| Formula | Case | Functional | Molybdenum–nitrogen separation along the bond to the leaving group [Å] | Magnitude of the imaginary vibrational frequency [cm-1] |
|---|---|---|---|---|
| the second transition state in the aqueous cleavage of the Mo-N bond of MoO2(OH)-NHMoO2OH (a cluster model of the oxidised surface of a nitride of Mo) by F⁻ | 3 further explicit waters, etchant at 1 mol/L, a path on which the metal first binds the new group; at this point: Mo-N breaks | B3LYP-D4/C-PCM | 3.237 | 49 |